First-principles data

crystal & symmetry & case & method & remark & result & experiment \\
\hline
Ba2 Cu6 P3(10-10) surface & P-62m, hexagonal & 6.7 Å film & GGA-PBEsol & - & theoretical bandgap energy 0.00 eV & - \\
Bi2 In6 Ni1(10-10) surface & P-62m, hexagonal & 6.9 Å film & N12 & doubtful & mean density of states in a window of roughly ±0.2 eV centred on E_F 0.474 states/eV per atom & - \\
C1 Hf1 N1 Zr1(11-20) surface & P3m1, trigonal & 6.4 Å film & AM05 & - & mean density of states in a window of roughly ±0.2 eV centred on E_F 0.416 states/eV per atom & - \\
C4 Mo3 Nb1 Ti4 & R3m, rhombohedral & neutral antisite Mo on the Ti sublattice (site 1 of 2), 24-atom cell, from the pure elements & PET-OMAD-S (machine-learned potential) & - & energy of formation 1.09 eV & - \\
Sc1 Se2 & P-1, triclinic & two-dimensional crystal, 2 layers & HISS+SOC & doubtful & conduction-band effective mass 0.85 m_0 & - \\
Al2 Fe3 Ge1 & P6_3/mmc, hexagonal & - & GGA-PBEsol & - & frequency of the lowest Γ-point optical mode (negative values denote imaginary frequencies) 113.6 1/cm & - \\
IrNiSe4 & C2/m & neutral Se vacancy (next to 2 Ir and 1 Ni), 36-atom cell, from the pure elements & r2SCAN+rVV10 & - & energy of formation 1.92 eV & - \\
Al5 As2 In1 P4 & Pm, monoclinic & neutral P-site vacancy (site 3 of 4), 24-atom cell, from the pure elements & LDA & doubtful: it includes the strain energy of another functional's geometry & energy of formation 2.92 eV & - \\
chalcopyrite CdSnAs2 & I-42d & - & r²SCAN & doubtful: the k-mesh, or the interpolation on it, may be too coarse & a-axis length 6.198 Å; cell length c 11.86 Å & a = 6.093, c = 11.936 Å (chalcopyrite, 300 K) \\
MgIn2Se4 & I-42m & (101) surface, 15.5 Å film & HSE & - & surface energy per unit area 0.44 J m⁻² & - \\
NbTa2NiAl8 & Fmmm & - & r²SCAN & - & mean density of states in a window of roughly ±0.4 eV centred on E_F 0.451 states/eV per atom & - \\
InGa2B2As5 & Cm & neutral In interstitial, 30-atom cell, from the pure elements & MS1 & doubtful: it includes the strain energy of another functional's geometry & energy of formation 1.68 eV & - \\
Cd1 S4 Te2 Zn5 & P3m1, trigonal & neutral Zn-site vacancy (site 5 of 5), 36-atom cell & r²SCAN & - & mean radial shift ⟨Δr⟩ of the defect's first neighbours (negative if inward) 0.084 Å; maximum atomic displacement in the host lattice 0.213 Å & - \\
Cu1 Pt3 Sc2 Si4 & P-4m2, tetragonal & neutral antisite Sc on the Pt sublattice (5-fold site), 40-atom cell & r²SCAN & - & mean radial shift ⟨Δr⟩ of the defect's first neighbours (negative if inward) 0.193 Å; maximum atomic displacement in the host lattice 0.579 Å & - \\
Pb4 S4 Se3 Sn4 Te1 & Cm, monoclinic & - & LDA & doubtful: it includes the strain energy of another functional's geometry & formation energy per atom -0.48 eV atom⁻¹ & - \\
Be2 P2 Ra1 & I4/mmm, tetragonal & - & HSE & - & formation energy per atom -0.75 eV atom⁻¹ & - \\
Hf1 Ir6 Sc3 Zr2 & Cmmm, orthorhombic & - & GGA-PBEsol & - & bulk modulus B 189 GPa & - \\
Hf1 S2 Se4 Sn2 & - & neutral Se-site vacancy (next to 2 Hf and 1 Sn) in a sheet, 27-atom cell, from the pure elements & r²SCAN & - & energy of formation 1.91 eV & - \\
Ni4 O5 Zn1 & - & thin film exposing the (001) face, about 7 Å thick ({110} on the underlying cubic axes), with Co for the outermost Ni & r²SCAN & doubtful & electron affinity (EA) 3.72 eV & - \\
As3 Cu4 Hf4 P1 Si2 Sn2 & Fmm2, orthorhombic & - & r²SCAN & - & cell volume per atom 16.7 Å3/atom & - \\
C2 Hf1 Ti3 & P-3m1, trigonal & Mn-on-Hf substitution, 16.7% Mn & HSE & - & mean density of states in a window of roughly ±0.4 eV centred on E_F 0.482 states/eV per atom; DOS spin polarization near E_F -2.50 %; total spin moment per cell 4.096 Bohr magnetons; maximum local spin moment 3.814 Bohr magnetons & - \\
La4Se3S & Pm-3m & - & r2SCAN+D3(BJ)-ATM & - & cell volume per atom 27.4 Å3/atom & - \\
Mg1 Pd1 Zn1 Zr1 & F-43m, cubic & - & PET-OMat-S (machine-learned potential) & - & frequency of the lowest Γ-point optical mode (negative values denote imaginary frequencies) 100.9 1/cm & - \\
In1 Pt2 Sc1 Sr1 & I-4m2, tetragonal & Cd-on-In substitution, 1 in 5 & GGA-PBEsol & - & mean density of states in a window of roughly ±0.4 eV centred on E_F 0.637 states/eV per atom & - \\